Computed values

disilver sulfide (Ag2S) in P2_12_12_1, (0 0 1) surface plane, film 3.5 angstroms in thickness by PBEsol → VBM depth below vacuum 4.53 eV
Li2RaGeSe4 in I-42m, (1 0 0) surface plane, film 3.5 angstroms in thickness by N12-SX → VBM depth below vacuum 5.93 eV
Sr2PtH6 in Cmce, (1 1 0) surface plane, film 10.2 angstroms in thickness by vdW-DF-cx → VBM depth below vacuum 3.85 eV
Ba2TaN3 in C2/c, (001) surface, 6.6 Å film by r2SCAN → VBM depth below vacuum 3.50 eV
BaCu2Se2 in P-3m1, (11-20) surface plane, film 8.3 angstroms in thickness by PBEsol → VBM depth below vacuum 3.45 eV
Pb3SnSe4, film, in (110) orientation,, t_film ≈ 12 Å, surface ∥ parent {100}_cubic, outermost Sn → Ge by HSE06 → VBM depth below vacuum 4.61 eV
Mg2Cd3S2Se3 in Cm, (010) surface, 8.4 Å film by r2SCAN → VBM depth below vacuum 6.33 eV
monoclinic yttrium sesquioxide, (0 0 1) surface plane, film 5.6 angstroms in thickness by HISS → VBM depth below vacuum 4.11 eV
K2PtSb2 in Cmcm, (1 0 0) surface plane, film 13.8 angstroms in thickness by HISS → VBM depth below vacuum 3.58 eV
TiRhAs, film, in (110) orientation,, with a thickness of about 8 Å, orientation given in the ordered crystal's own axes by HSE06 → VBM depth below vacuum 4.38 eV
Ta2SnO6 in C2/m, (1 1 0) surface plane, film 10.6 angstroms in thickness by r2SCAN+rVV10 → VBM depth below vacuum 7.38 eV
Cs2AsF5 in I4mm, (1 0 0) surface plane, film 16.5 angstroms in thickness by HSE06 → VBM depth below vacuum 7.04 eV
Ag3AuSe2 in R32, (10-10) surface plane, film 6.3 angstroms in thickness by PBEsol → VBM depth below vacuum 5.60 eV
Cs2NaVO4 in P2_1/m, (0 1 0) surface plane, film 12.3 angstroms in thickness by HSE03+SOC → VBM depth below vacuum 5.89 eV
Mo2Se3Te in C2/m, 2D sheet, 2 layers thick by r2SCAN → VBM depth below vacuum 4.81 eV
LaMnSbO6 in P312, (11-20) surface plane, film 7.7 angstroms in thickness by PBEsol → VBM depth below vacuum 5.75 eV
KLi2F3 in I4/mmm, (1 0 0) surface plane, film 7.5 angstroms in thickness by HSE06 → VBM depth below vacuum 8.56 eV
BaScAuTe3 in P2_1/m, (1 1 0) surface plane, film 11.5 angstroms in thickness by rev-vdW-DF2 → VBM depth below vacuum 4.41 eV
PbCdOCl2 in P21/c, (010) surface, 6.0 Å film by BEEF-vdW → VBM depth below vacuum 7.35 eV
MgZrNi2Bi2 in I-42d, (1 1 0) surface plane, film 4.4 angstroms in thickness by LDA → VBM depth below vacuum 4.21 eV
BaSiTe3 in P-1, (001) surface, 7.9 Å film by vdW-DF2 → VBM depth below vacuum 5.36 eV
In2TeSe, neutral Te-on-Se antisite in a sheet, 36-atom cell by PBEsol (remark: doubtful) → VBM depth below vacuum 5.56 eV
hexagonal YH3O3, (0001) surface plane, film 3.5 angstroms in thickness by PBEsol → VBM depth below vacuum 5.83 eV
WTiO4 in P2_1, (0 0 1) surface plane, film 10.1 angstroms in thickness by HSE06 → VBM depth below vacuum 6.25 eV
lithium zinc orthophosphate (LiZnPO4) in I-4, (1 0 0) surface plane, film 9.5 angstroms in thickness by r2SCAN → VBM depth below vacuum 8.03 eV
BaAgP in P6_3/mmc, (11-20) surface plane, film 6.6 angstroms in thickness by r2SCAN+SOC → VBM depth below vacuum 3.58 eV
Ca2Ti3O8 in C2/m, (1 1 0) surface plane, film 5.2 angstroms in thickness by PBEsol → VBM depth below vacuum 6.63 eV
lanthanum orthotantalate (LaTaO4) in I4_1/a, (0 0 1) surface plane, film 5.7 angstroms in thickness by vdW-DF2 → VBM depth below vacuum 6.98 eV
MoSeTe in Pnnm, 2D sheet, 3 layers thick by HSE06+D3 → VBM depth below vacuum 5.28 eV
InAl2Sb3 in C2, (1 0 0) surface plane, film 20.0 angstroms in thickness by PBEsol → VBM depth below vacuum 4.73 eV
CsKO in C2/m, (0 0 1) surface plane, film 6.8 angstroms in thickness by GAM → VBM depth below vacuum 2.05 eV
KZrF5 in Immm, (0 0 1) surface plane, film 13.7 angstroms in thickness by HSE06 → VBM depth below vacuum 10.91 eV